DFT results

When the band of the symmetric C-H stretch of CH3 bonded to C (2 modes per cell) at the reacting site after the step Ru(dmbd)(CO)3 → Ru(dmbd)(CO)2* + CO (dmbd = 2,3-dimethylbutadiene) on hydroxylated (0001) surface of α-Al2O3 at a bridging OH coverage of 15.3 nm⁻² (A_cell = 1.4 nm²) is calculated with DFT (PBEsol) (remark: not checked against measurements; the product may have lower forms), the infrared intensity (per cell, field normal to the surface) is 22 km/mol.

We ran rev-vdW-DF2 on the band of the rock of AsH2 bonded to Si (one mode per cell) at the reacting site after the step AsH3(g) → AsH2* + H* (at neighbouring atoms of two dimers in one row (bare Si and bare Ge)) on clean Si(001)-(2×1) surface (A_cell = 2.4 nm²) (remark: not checked against measurements; the product may have lower forms) and found that its infrared intensity (per cell, field normal to the surface) is 2.8 km/mol.

When the band of the Hf-O stretch of OH bonded to two Hf (mixed with the antisymmetric Hf-O stretch of O bonded to four Hf; antisymmetric Hf-O stretch of O bonded to C and two Hf; one mode per cell) at the reacting site after the step O-H* + Hf(OMe)4 → O-Hf(OMe)3* + MeOH on OH-covered monoclinic HfO2(-111) (2.3 terminal OH nm⁻², 2.3 bridging OH nm⁻²) (A_cell = 1.3 nm²) is calculated with rev-vdW-DF2 (remark: not checked against measurements; the product may have lower forms; less sure, as it couples to atoms that were held), the infrared intensity (per cell, field normal to the surface) is 13 km/mol.

When the band of the O-H stretch of weakly hydrogen-bonded OH bonded to Ga and In (one mode per cell) at the reacting site after the step O-H* + Si(OEt)4 → O-Si(OEt)3* + EtOH on amorphous InGaZnO4 surface carrying 6.9 × 10¹⁴ OH/cm² (A_cell = 1.2 nm²) is calculated with r2SCAN+rVV10 (remark: not checked against measurements; one small patch, and a learned potential made the glass; the product may have lower forms), the infrared intensity (per cell, field normal to the surface) is 24 km/mol.